Calculated properties

Formula  Symmetry  System  Theory  Remark  Result
K2SrCdBi2  P-4m2  -  rSCAN  -  atomic volume 39.0 Å3/atom
B20 TcSi  -  neutral Si antisite on the Tc site, Tc-rich case, periodic cell with 32 atoms  AM05  doubtful: it includes the strain energy of another functional's geometry  formation energy E_f 2.61 eV